DFT results

h-magnesium oxide, -1.6% biaxial strain in the (11-20) plane by DFT (PBE) => theoretical smallest direct gap 3.376 eV [observed: unstrained MgO (NaCl type, Fm-3m): band gap = 8.0 eV]
Ga2CS in R3m, +2% uniaxial strain along [0001], other dimensions held by HSE06@PBE => theoretical smallest direct gap 2.000 eV
Mg$_{4}$TeSe$_{3}$ in R3m, no. 160 by revTPSS => theoretical smallest direct gap 1.809 eV
BaSb$_{2}$Te$_{4}$, freestanding sheet by DFT (PBEsol) => theoretical smallest direct gap 1.206 eV
indium monotelluride, freestanding sheet by LAK => theoretical smallest direct gap 1.683 eV
CdZnIn4O8 in F-43m, at 20 GPa by HSE06@PBE => theoretical smallest direct gap 3.156 eV
Mo3WSe8 in Pmm2, +1.5% biaxial strain in the (010) plane, other dimensions held by DFT-LDA => theoretical smallest direct gap 1.113 eV
indium germanate in Fd$\bar{3}$m, no. 227, -1% biaxial strain in the (110) plane by DFT (PBE) => theoretical smallest direct gap 1.211 eV [observed: unstrained In2Ge2O7 (C2/m): band gap = 4.43 eV]